Formula, Symmetry, Theory, Result
ScIr₂Ga₇, #139, r²SCAN, mean Bader basin volume (Sc) 11.3 Å³; mean Bader basin volume (Ir) 23.1 Å³; mean Bader basin volume (Ga) 16.1 Å³
K₂NaCu₂Br₆, #12, r2SCAN+U+rVV10, mean Bader basin volume (K) 23.3 Å³; mean Bader basin volume (Na) 9.4 Å³; mean Bader basin volume (Cu) 16.2 Å³; mean Bader basin volume (Br) 40.2 Å³
PdPtCuGa, #47, r²SCAN, mean Bader basin volume (Pd) 15.5 Å³; mean Bader basin volume (Pt) 18.2 Å³; mean Bader basin volume (Cu) 10.7 Å³; mean Bader basin volume (Ga) 11.0 Å³
Ni, P63/mmc, r²SCAN, mean Bader basin volume (Ni) 10.6 Å³
EuAg4Sb2, R-3m, r²SCAN, mean Bader basin volume (Eu) 21.2 Å³; mean Bader basin volume (Ag) 19.5 Å³; mean Bader basin volume (Sb) 29.9 Å³
CoRhIrPt, #99, r²SCAN, mean Bader basin volume (Co) 9.7 Å³; mean Bader basin volume (Rh) 13.2 Å³; mean Bader basin volume (Ir) 15.3 Å³; mean Bader basin volume (Pt) 16.2 Å³
CsS₂IO₈, #12, r²SCAN, mean Bader basin volume (Cs) 36.0 Å³; mean Bader basin volume (S) 3.8 Å³; mean Bader basin volume (I) 26.0 Å³; mean Bader basin volume (O) 17.2 Å³
K3Zn2F7, I4/mmm, r²SCAN, mean Bader basin volume (K) 18.5 Å³; mean Bader basin volume (Zn) 8.3 Å³; mean Bader basin volume (F) 14.3 Å³
VPd₁₅In₄, #123, r²SCAN, mean Bader basin volume (V) 10.0 Å³; mean Bader basin volume (Pd) 16.3 Å³; mean Bader basin volume (In) 14.6 Å³
Cs₂Mn₃PuF₁₂, #12, r2SCAN+U, mean Bader basin volume (Cs) 39.6 Å³; mean Bader basin volume (Mn) 9.1 Å³; mean Bader basin volume (Pu) 18.4 Å³; mean Bader basin volume (F) 16.3 Å³
KZr₂F₈, #12, r²SCAN, mean Bader basin volume (K) 17.0 Å³; mean Bader basin volume (Zr) 10.7 Å³; mean Bader basin volume (F) 12.5 Å³
MgNb₂Rh₃, #123, r²SCAN, mean Bader basin volume (Mg) 5.2 Å³; mean Bader basin volume (Nb) 13.4 Å³; mean Bader basin volume (Rh) 20.2 Å³
TaNbBeB, #38, r²SCAN, mean Bader basin volume (Ta) 14.7 Å³; mean Bader basin volume (Nb) 14.6 Å³; mean Bader basin volume (Be) 5.0 Å³; mean Bader basin volume (B) 14.1 Å³
BaCrTe₃, #57, r2SCAN+rVV10, mean Bader basin volume (Ba) 27.5 Å³; mean Bader basin volume (Cr) 12.7 Å³; mean Bader basin volume (Te) 37.7 Å³
AuIn₄, #68, r²SCAN, mean Bader basin volume (Au) 25.6 Å³; mean Bader basin volume (In) 24.7 Å³
Ge₄SeS₃, #6, r2SCAN+rVV10, mean Bader basin volume (Ge) 19.0 Å³; mean Bader basin volume (Se) 29.9 Å³; mean Bader basin volume (S) 26.5 Å³
CrNiRhIr, #25, r²SCAN, mean Bader basin volume (Cr) 9.4 Å³; mean Bader basin volume (Ni) 10.3 Å³; mean Bader basin volume (Rh) 15.2 Å³; mean Bader basin volume (Ir) 16.7 Å³
CsCr5Te8, C2/m, r2SCAN+rVV10, mean Bader basin volume (Cs) 37.0 Å³; mean Bader basin volume (Cr) 12.3 Å³; mean Bader basin volume (Te) 35.8 Å³
Ti₂CoNiIr₂Ga₂, #115, r²SCAN, mean Bader basin volume (Ti) 8.9 Å³; mean Bader basin volume (Co) 12.5 Å³; mean Bader basin volume (Ni) 12.7 Å³; mean Bader basin volume (Ir) 20.9 Å³; mean Bader basin volume (Ga) 11.8 Å³
Rh₃S₈, #148, r²SCAN, mean Bader basin volume (Rh) 14.2 Å³; mean Bader basin volume (S) 17.7 Å³
K₆U₅V₂O₂₃, #14, r²SCAN, mean Bader basin volume (K) 20.2 Å³; mean Bader basin volume (U) 14.4 Å³; mean Bader basin volume (V) 7.8 Å³; mean Bader basin volume (O) 16.9 Å³
VN3S2Cl2, P-1, r2SCAN+rVV10, mean Bader basin volume (V) 7.8 Å³; mean Bader basin volume (N) 14.7 Å³; mean Bader basin volume (S) 18.9 Å³; mean Bader basin volume (Cl) 27.5 Å³
Ru₂ZrAl, #123, r²SCAN, mean Bader basin volume (Ru) 21.0 Å³; mean Bader basin volume (Zr) 11.9 Å³; mean Bader basin volume (Al) 7.1 Å³
Ba₂Pd₄AuGe₃, #115, r²SCAN, mean Bader basin volume (Ba) 24.3 Å³; mean Bader basin volume (Pd) 21.2 Å³; mean Bader basin volume (Au) 23.0 Å³; mean Bader basin volume (Ge) 19.2 Å³
Cu₂PtSi, #44, r²SCAN, mean Bader basin volume (Cu) 10.4 Å³; mean Bader basin volume (Pt) 17.9 Å³; mean Bader basin volume (Si) 11.8 Å³
CoPd₂, #12, r²SCAN, mean Bader basin volume (Co) 10.6 Å³; mean Bader basin volume (Pd) 15.5 Å³
Zr₂Pt₂Ga, #15, r²SCAN, mean Bader basin volume (Zr) 14.1 Å³; mean Bader basin volume (Pt) 22.5 Å³; mean Bader basin volume (Ga) 16.6 Å³
Cs6Dy21S34Cl, C2/m, r2SCAN+rVV10, mean Bader basin volume (Cs) 39.6 Å³; mean Bader basin volume (Dy) 15.5 Å³; mean Bader basin volume (S) 32.0 Å³; mean Bader basin volume (Cl) 37.8 Å³
Sr₃Au₂Ga₉, #71, r²SCAN, mean Bader basin volume (Sr) 18.2 Å³; mean Bader basin volume (Au) 25.7 Å³; mean Bader basin volume (Ga) 20.5 Å³
potassium dawsonite (KAl(CO₃)(OH)₂), -, r²SCAN, mean Bader basin volume (K) 19.6 Å³; mean Bader basin volume (Al) 3.2 Å³; mean Bader basin volume (H) 1.8 Å³; mean Bader basin volume (C) 3.2 Å³; mean Bader basin volume (O) 15.2 Å³
La3Ni2Rh6Pt, R-3m, r²SCAN, mean Bader basin volume (La) 19.6 Å³; mean Bader basin volume (Ni) 12.4 Å³; mean Bader basin volume (Rh) 17.7 Å³; mean Bader basin volume (Pt) 20.7 Å³
Sr₂GaSnTe₅, #36, r2SCAN+rVV10, mean Bader basin volume (Sr) 20.6 Å³; mean Bader basin volume (Ga) 17.7 Å³; mean Bader basin volume (Sn) 23.7 Å³; mean Bader basin volume (Te) 42.4 Å³